When the initial uptake of tricarbonyl(trimethylenemethane)ruthenium after the inhibitor aniline (100 Pa; a full layer wherever it stays) on bare Ru(0001) versus 4H-SiC(0001), with one OH on each top Si atom (precursor at 10 Pa) is calculated with transition-state theory on r2SCAN+rVV10 (no better than guessing on published processes) (remark: this method missed its lab check on sticking probabilities; first steps on ideal surfaces, not a film's selectivity; this approach missed its lab check on selectivity; uptake on Ru(0001) may be too high; uptake on hydroxylated SiC may be too high), the log10 of the uptake rate on Ru(0001) over that on hydroxylated SiC at 150 °C is 21.2, the log10 of the uptake rate on Ru(0001) over that on hydroxylated SiC at 250 °C is 17.8 and the log10 of the uptake rate on Ru(0001) over that on hydroxylated SiC at 350 °C is 15.6.